Simulation summary

| Formula | Symmetry | System | Functional | Result |
|---|---|---|---|---|
| ZrTa₂C₃ | C2/m, #12 | dilute Cu impurity | PBEsol | heat of solution of Cu 2.67 eV; heat of solution of Cu at saturation 2.67 eV; change of volume by one atom of Cu 8.5 Å³; excess of the heat at saturation over that from the element 0.00 eV |
| SiSe | Cmc2₁, #36 | - | HSE06 | computed band gap 1.02 eV |